Computed values

crystal, symmetry, case, theory, average volume per atom [Å³/atom]
Sc3IrZn2 intermetallic, P4/mmm, -, vdW-DF-cx, 17.5
IrGa4Al intermetallic, I4/mcm, -2.4% (001) biaxial strain, r2SCAN meta-GGA, 16.1